First-principles data

LAK + Boltzmann transport with a constant relaxation time run on YRu2P2 in I4/mmm, r2SCAN structure (remark: the same calculation in r2SCAN missed its lab check on Hall coefficients for a constant mean free path) finished: ordinary RH at 295 K (H ∥ a, low-field limit, negative if electron-like) = 5.39 ×10⁻¹⁰ m³/C, low-field ordinary Hall coeff. (295 K, B ∥ c, n-type negative) = 2.54 ×10⁻¹⁰ m³/C, ordinary ⟨RH⟩ (295 K, B → 0, orientation average) = 4.44 ×10⁻¹⁰ m³/C